Computed values

Crystal & Case & Functional & Remark & Change in oxygen K-edge X-ray absorption onset energy from that of the same atom without the defect [eV] & O K-edge XAS spectral centroid relative to that of the same atom in the absence of the defect [eV] \\
\hline
amorphous InGaZnO4 cooled from the melt at 270 K/ps & O atom (of a hydroxyl; neighbours Ga at 2.00 Å (which has 4 O), Zn at 2.04 Å (4 O), Zn at 2.10 Å (4 O); H at 0.983 Å; 0.98 Å from the defect) at interstitial H (charge +1; as a hydroxyl; nearest metals Ga at 2.4 Å, Zn at 2.4 Å, Zn at 2.6 Å, Zn at 2.9 Å and Zn at 3.2 Å) & r2SCAN with half a core hole & such values missed their lab check; a learned potential made the glass & 2.80 & 1.55 \\
a-InZnO (In:Zn = 1:1) & O atom (neighbours Zn at 1.94 Å (which has 3 O), Zn at 2.03 Å (4 O), Zn at 2.04 Å (4 O), In at 2.10 Å (5 O); 1.7 Å from the defect) at an O vacancy (charge +2; the missing O was bonded to 1 In and 3 Zn; nearest metals Zn at 2.0 Å, Zn at 2.2 Å, Zn at 2.5 Å, In at 2.6 Å and Zn at 3.4 Å) & LAK with a full core hole on r2SCAN geometries & such values missed their lab check; a learned potential made the glass & 0.24 & 0.01 \\